First-principles data

With r²SCAN molecular dynamics, we obtain for one impact of a neutral 25 eV Ar atom on MoS2 (monolayer) (incident along the normal, aimed at a point 0.1 Å from the highest Mo atom, on a line that passes 1.77 Å from S at the top and 1.80 Å from S at the top, slab at 0 K, depths below the host's highest atom, negative above it) (remark: one trajectory, not a mean) a kinetic energy of the projectile (at 1.2 fs) of 25.02 eV, a kinetic energy of the projectile (at 7.1 fs) of 24.85 eV, a kinetic energy of the projectile (at 13.1 fs) of 23.66 eV, a kinetic energy of the projectile (at 19.4 fs) of 19.03 eV, a kinetic energy of the projectile (at 27 fs) of 9.57 eV and a kinetic energy of the projectile (at 38.4 fs) of 0.59 eV.